A Na_Al center in tetragonal InAlP2 [P-4m2, tetragonal] was studied in DD-RSH-CAM, where its distance from the Na atom to its nearest neighbour, Al (charge +4) equals 2.64 Å, its displacement of the Na atom from the lattice site (charge +4) equals 2.64 Å, its distance from the Na atom to its nearest neighbour, Al (charge +2) equals 2.67 Å, its displacement of the Na atom from the lattice site (charge +2) equals 2.67 Å, its distance from the Na atom to its nearest neighbour, P (charge 0) equals 2.65 Å and its displacement of the Na atom from the lattice site (charge 0) equals 0.27 Å.